Calculated properties

gaseous MoEt⁻, quintet, anion of: ethylmolybdenum by ωB97X-D3(BJ) → Hirshfeld charge on the Mo atom -0.56 e, Hirshfeld charge on the ethyl ligand -0.44 e, Hirshfeld spin population on the Mo atom 3.91, Hirshfeld spin population on the ethyl ligand 0.09
bare W(110), reaction Mo(NMe2)4 → Mo(NMe2)3* + NMe2* (Mo(NMe2)4 = tetrakis(dimethylamido)molybdenum) at a full inhibitor layer of aniline (bound by aniline → C6H6N* + ½ H2; 2.0 per nm²), 1.48 nm² cell, gas at 10 Pa by transition-state theory on optB88-vdW//r2SCAN+rVV10 (remark: not checked against measurements; its electronic state is in doubt; with estimated vibrations) → log10 of the rate constant of the reaction from the adsorbed state in s⁻¹ (250 °C) -11.7